Simulation summary

At the ωB97X-D3(BJ) level, gaseous NiMe2(cod) (name: (1,5-cyclooctadiene)dimethylnickel) shows a smallest nickel–carbon internuclear separation (central atom to ligand) of 1.925 Å, a center-to-ligand d_max(Ni–C) of 2.205 Å, a θ(C–Ni–C) of 84 degrees and a C-Ni-cod angle of 138 degrees.

According to harmonic transition-state theory on rev-vdW-DF2, the reaction RuO4* → RuO3* + O* on Ru/Si-terminated CsCl-type RuSi(110) precovered with 4.1 N(CH3)2 per nm² (0.97 nm² cell) (remark: this method missed its lab check on clean surfaces' barriers; the surface itself rearranges; the layer rearranges into a higher form than its reference, and a lower one may exist; only an estimate, as no saddle converged; may be too fast, as any rise to the separated fragments isn't counted) has a log10 of the reactive sticking probability at 300 °C, assuming no blocking by the layer of 0.0.